First-principles data

HISS predicts that Ni2TaPO7 (Cm) (remark: not the ground state; doubtful) has a direction-averaged hole mass mh (harmonic mean) of 3.746 mₑ. mTASK predicts that RbTlGe2Cl6 (R3) has a direction-averaged hole mass mh (harmonic mean) of 0.328 mₑ. DFT-r2SCAN gives K2ThAu2Te4 (C2/m) a direction-averaged hole mass mh (harmonic mean) of 0.317 mₑ. TPSS gives BaH2CdO2Cl2 (P3m1) a direction-averaged hole mass mh (harmonic mean) of 2.926 mₑ.